Calculated properties

| Compound | Symmetry | Theory | Total magnetic moment per atom [μB/atom] |
|---|---|---|---|
| MnRu5Si4 | P4/mmm | r2SCAN | 0.00 |
| Ag2MgCl6 | P21/c | r²SCAN+rVV10 | 0.00 |